SrS₃ (space group No. 59) by r²SCAN -> density 2.98 g/cm³
Rb6W2MoO12 (space group C2/m) by r²SCAN -> density 4.54 g/cm³, energy above competing phases 0 meV/atom, cohesive energy 5.20 eV/atom